Computed values

rhombohedral Hf₃TiSe₈ (R-3m), free-standing 2D crystal, 2-layer stack by HSE06+D3 -> calculated energy band gap 0.8 eV
monoclinic Mg₃Se₂Te (010) (Cc), 19.4 Å thin film by PBEsol -> calculated energy band gap 2.4 eV
TaRu₃Ge₂, (101) thin film, thickness: approx. 11 Å, indexing: ordered cell by SCAN+rVV10 -> calculated energy band gap 0.0 eV
rhombohedral MgHg₃S₃Se (11-20) (R3m), 4.2 Å thin film by HSE06 -> calculated energy band gap 2.5 eV
Ti4PtZn, (101) film, about 9 Å thick, with Hf for the outermost Ti by HSE03 -> calculated energy band gap 0.0 eV
Ta8Zn (I4/mmm) by vdW-DF2 -> calculated energy band gap 0.0 eV
monoclinic ZrSnPtS₆ (Cm) by MS1 -> calculated energy band gap 1.5 eV
tetragonal Sc₂Cu₂Bi (P4/mbm) by vdW-DF3-opt2 -> calculated energy band gap 0.0 eV